Q: What does PBEsol give for a (110) thin film of ZnSe (zinc monoselenide) (about 8 Å thick, with tellurium in place of the outermost selenium)?
A: The nearest-neighbor distance averaged over all atoms is 2.433 angstrom, the geometric thickness (center to center of the outermost atoms) is 6.896 angstrom and the minimum distance d$_{min}$ from a substitution site to any atom in the rest of the slab is 2.534 angstrom.

Q: What does LDA give for a delta-titanium(III) nitride(001) slab (thickness t = 4.2 Å)?
A: The nearest-neighbor distance averaged over all atoms is 2.026 angstrom, the vertical distance between the film's topmost and bottommost nuclei is 2.136 angstrom and the shortest interatomic distance is 2.026 angstrom.

Q: What does PBE give for the (10-10) surface of CoAl [R-3m] (5.5 Å film)?
A: The nearest-neighbor distance averaged over all atoms is 2.399 angstrom, the vertical distance between the film's topmost and bottommost nuclei is 4.697 angstrom and the shortest interatomic distance is 2.351 angstrom.

Task: estimate the PBE result for the (001) face of NiB (nickel monoboride) [Cmcm] (thickness t = 6.0 Å).
Answer: nearest-neighbor distance averaged over all atoms 1.929 angstrom, vertical distance between the film's topmost and bottommost nuclei 4.342 angstrom and shortest interatomic distance 1.780 angstrom

Task: estimate the PBEsol result for a wurtzite silver monobromide(11-20) slab [P6$_{3}$mc] (thickness t = 8.7 Å).
Answer: nearest-neighbor distance averaged over all atoms 2.587 angstrom, vertical distance between the film's topmost and bottommost nuclei 6.629 angstrom and shortest interatomic distance 2.557 angstrom

Q: What does LDA give for the (100) surface of Cu2NI [I-4m2] (7.1 Å film)?
A: The nearest-neighbor distance averaged over all atoms is 1.982 angstrom, the vertical distance between the film's topmost and bottommost nuclei is 6.885 angstrom and the shortest interatomic distance is 1.775 angstrom.

Q: What does PBE give for a CoCuSi$_{2}$(100) slab [Pmn2$_{1}$] (thickness t = 5.1 Å)?
A: The nearest-neighbor distance averaged over all atoms is 2.251 angstrom, the vertical distance between the film's topmost and bottommost nuclei is 3.468 angstrom and the shortest interatomic distance is 2.205 angstrom.

Q: What does PBEsol give for an Au$_{3}$CuSn$_{4}$(100) slab [C2/m] (thickness t = 10.8 Å)?
A: The nearest-neighbor distance averaged over all atoms is 2.645 angstrom, the vertical distance between the film's topmost and bottommost nuclei is 10.23 angstrom and the shortest interatomic distance is 2.571 angstrom.

Q: What does PBEsol give for the (110) surface of AlSb [F-43m] (15.2 Å film)?
A: The nearest-neighbor distance averaged over all atoms is 2.660 angstrom, the vertical distance between the film's topmost and bottommost nuclei is 13.62 angstrom and the shortest interatomic distance is 2.640 angstrom.

Task: estimate the PBEsol result for the (110) surface of rock-salt NaCl [Fm-3m] (5.9 Å film).
Answer: nearest-neighbor distance averaged over all atoms 2.752 angstrom, vertical distance between the film's topmost and bottommost nuclei 3.951 angstrom and shortest interatomic distance 2.709 angstrom

Task: estimate the PBE result for a MnZnOTe(11-20) slab [P3m1] (thickness t = 5.9 Å).
Answer: nearest-neighbor distance averaged over all atoms 2.117 angstrom, vertical distance between the film's topmost and bottommost nuclei 4.903 angstrom and shortest interatomic distance 1.920 angstrom

Q: What does PBE give for the (11-20) surface of In2AsSb [P3m1] (4.5 Å film)?
A: The nearest-neighbor distance averaged over all atoms is 2.671 angstrom, the vertical distance between the film's topmost and bottommost nuclei is 3.112 angstrom and the shortest interatomic distance is 2.621 angstrom.